crystal & space group & method & result \\
\hline
La$_{3}$CoZn & C2/m & r2SCAN meta-GGA & minimum lanthanum–cobalt bond distance d$_{min}$ 2.43 Å; distance between nearest zinc atoms 2.50 Å \\
Y$_{6}$MgZn$_{2}$ & Immm & r2SCAN meta-GGA & distance between nearest zinc atoms 2.51 Å; minimum yttrium–zinc bond distance d$_{min}$ 2.90 Å; minimum yttrium–magnesium bond distance d$_{min}$ 3.18 Å \\